Computed values

r²SCAN+U gives FeCuPb2Sr2O6 [Pnc2, no. 30] a maximum spin polarization of the current over all directions of 0.0 %, a maximal altermagnetic spin-splitting energy of 0.00 eV, an average altermagnetic spin splitting of 0.000 eV and an altermagnetic (AM) stabilisation energy ΔE = min(E_non-AM) − min(EAM) of -2.2 meV per magnetic atom.
r²SCAN+rVV10 gives Mn2BaSb2 [I4/mmm, no. 139] a maximum spin polarization of the current over all directions of 0.0 %, a maximal altermagnetic spin-splitting energy of 0.00 eV and an average altermagnetic spin splitting of 0.000 eV.
r²SCAN+U predicts that K2Co(SeO4)2·2H2O [P-1, no. 2] has a maximum spin polarization of the current over all directions of 0.0 %, a maximal altermagnetic spin-splitting energy of 0.00 eV and an average altermagnetic spin splitting of 0.000 eV.
r²SCAN predicts that MnLi2OS [Pmma, no. 51] has a maximum spin polarization of the current over all directions of 0.0 %, a maximal altermagnetic spin-splitting energy of 0.00 eV, an average altermagnetic spin splitting of 0.000 eV and an altermagnetic (AM) stabilisation energy ΔE = min(E_non-AM) − min(EAM) of -1.2 meV per magnetic atom.
r²SCAN+rVV10 predicts that Nb2CrS4 [Cc, no. 9] has a maximum spin polarization of the current over all directions of 0.0 %, a maximal altermagnetic spin-splitting energy of 0.00 eV, an average altermagnetic spin splitting of 0.000 eV and an altermagnetic (AM) stabilisation energy ΔE = min(E_non-AM) − min(EAM) of -38.2 meV per magnetic atom.
r²SCAN gives La2Cr2O3S2 [I4/mmm] a maximum spin polarization of the current over all directions of 2 %, a maximal altermagnetic spin-splitting energy of 0.45 eV, an average altermagnetic spin splitting of 0.094 eV and an altermagnetic (AM) stabilisation energy ΔE = min(E_non-AM) − min(EAM) of -0.1 meV per magnetic atom.
r²SCAN predicts that FeTiGe [Pnma, no. 62] has a maximum spin polarization of the current over all directions of 0.0 %, a maximal altermagnetic spin-splitting energy of 0.00 eV, an average altermagnetic spin splitting of 0.000 eV and an altermagnetic (AM) stabilisation energy ΔE = min(E_non-AM) − min(EAM) of -44.0 meV per magnetic atom.
r²SCAN+U predicts that alpha-cobalt sulphate has a maximum spin polarization of the current over all directions of 0.0 %, a maximal altermagnetic spin-splitting energy of 0.00 eV, an average altermagnetic spin splitting of 0.000 eV and an altermagnetic (AM) stabilisation energy ΔE = min(E_non-AM) − min(EAM) of -1.2 meV per magnetic atom.
r²SCAN+U gives corundum-type cobalt sesquioxide a maximum spin polarization of the current over all directions of 0.0 %, a maximal altermagnetic spin-splitting energy of 0.00 eV and an average altermagnetic spin splitting of 0.000 eV.
r²SCAN+U gives ReFeCoO6 [P42nm, no. 102] a maximum spin polarization of the current over all directions of 0.0 %, a maximal altermagnetic spin-splitting energy of 0.00 eV, an average altermagnetic spin splitting of 0.000 eV and an altermagnetic (AM) stabilisation energy ΔE = min(E_non-AM) − min(EAM) of -5.3 meV per magnetic atom.
r²SCAN+U predicts that NiDy2BaO5 [Pnma, no. 62] has a maximum spin polarization of the current over all directions of 0.0 %, a maximal altermagnetic spin-splitting energy of 0.00 eV, an average altermagnetic spin splitting of 0.000 eV and an altermagnetic (AM) stabilisation energy ΔE = min(E_non-AM) − min(EAM) of -0.8 meV per magnetic atom.
r²SCAN+rVV10 gives RuO2 (ruthenium oxide) [P42/mnm, no. 136] a maximum spin polarization of the current over all directions of 3 %, a maximal altermagnetic spin-splitting energy of 0.68 eV, an average altermagnetic spin splitting of 0.139 eV and an altermagnetic (AM) stabilisation energy ΔE = min(E_non-AM) − min(EAM) of 22.8 meV per magnetic atom.
r²SCAN+U predicts that MnO [P42/mnm] has a maximum spin polarization of the current over all directions of 0.0 %, a maximal altermagnetic spin-splitting energy of 0.00 eV, an average altermagnetic spin splitting of 0.000 eV and an altermagnetic (AM) stabilisation energy ΔE = min(E_non-AM) − min(EAM) of -3.6 meV per magnetic atom.
r²SCAN predicts that FeCsS2 [Immm, no. 71] has a maximum spin polarization of the current over all directions of 0.0 %, a maximal altermagnetic spin-splitting energy of 0.00 eV and an average altermagnetic spin splitting of 0.000 eV.
r²SCAN+U gives CoK2Cl2F4 [C2/m, no. 12] a maximum spin polarization of the current over all directions of 0.0 %, a maximal altermagnetic spin-splitting energy of 0.00 eV and an average altermagnetic spin splitting of 0.000 eV.
r²SCAN+U predicts that RhFeO4 [I41md, no. 109] has a maximum spin polarization of the current over all directions of 0.0 %, a maximal altermagnetic spin-splitting energy of 0.00 eV, an average altermagnetic spin splitting of 0.000 eV and an altermagnetic (AM) stabilisation energy ΔE = min(E_non-AM) − min(EAM) of -53.9 meV per magnetic atom.
r²SCAN gives NiCuKO3 [P4122, no. 91] a maximum spin polarization of the current over all directions of 0.0 %, a maximal altermagnetic spin-splitting energy of 0.00 eV, an average altermagnetic spin splitting of 0.000 eV and an altermagnetic (AM) stabilisation energy ΔE = min(E_non-AM) − min(EAM) of -3.4 meV per magnetic atom.
r²SCAN gives CuO (copper monoxide) [P42/mmc, no. 131] a maximum spin polarization of the current over all directions of 0.0 %, a maximal altermagnetic spin-splitting energy of 0.00 eV, an average altermagnetic spin splitting of 0.000 eV and an altermagnetic (AM) stabilisation energy ΔE = min(E_non-AM) − min(EAM) of -16.8 meV per magnetic atom.
r²SCAN+U predicts that FeCrO4H2 [P21, no. 4] has a maximum spin polarization of the current over all directions of 0.0 %, a maximal altermagnetic spin-splitting energy of 0.00 eV, an average altermagnetic spin splitting of 0.000 eV and an altermagnetic (AM) stabilisation energy ΔE = min(E_non-AM) − min(EAM) of -17.3 meV per magnetic atom.
r²SCAN predicts that K2NbCl6 (potassium hexachloroniobate(IV)) [P21/c, no. 14] has a maximum spin polarization of the current over all directions of 0.0 %, a maximal altermagnetic spin-splitting energy of 0.00 eV, an average altermagnetic spin splitting of 0.000 eV and an altermagnetic (AM) stabilisation energy ΔE = min(E_non-AM) − min(EAM) of -1.3 meV per magnetic atom.
r²SCAN+U+rVV10 predicts that Mn4NBr5 [I-4, no. 82] has a maximum spin polarization of the current over all directions of 0.0 %, a maximal altermagnetic spin-splitting energy of 0.00 eV, an average altermagnetic spin splitting of 0.000 eV and an altermagnetic (AM) stabilisation energy ΔE = min(E_non-AM) − min(EAM) of 0.0 meV per magnetic atom.
r²SCAN+rVV10 predicts that VLiI3 [R3c, no. 161] has a maximum spin polarization of the current over all directions of 0.0 %, a maximal altermagnetic spin-splitting energy of 0.00 eV, an average altermagnetic spin splitting of 0.000 eV and an altermagnetic (AM) stabilisation energy ΔE = min(E_non-AM) − min(EAM) of -11.4 meV per magnetic atom.
r²SCAN+U+rVV10 predicts that CrFeRb2Br6 [Cc, no. 9] has a maximum spin polarization of the current over all directions of 0.0 %, a maximal altermagnetic spin-splitting energy of 0.00 eV, an average altermagnetic spin splitting of 0.000 eV and an altermagnetic (AM) stabilisation energy ΔE = min(E_non-AM) − min(EAM) of -6.5 meV per magnetic atom.
r²SCAN+U gives Fe2BiF3 [C2, no. 5] a maximum spin polarization of the current over all directions of 0.0 %, a maximal altermagnetic spin-splitting energy of 0.00 eV, an average altermagnetic spin splitting of 0.000 eV and an altermagnetic (AM) stabilisation energy ΔE = min(E_non-AM) − min(EAM) of -10.3 meV per magnetic atom.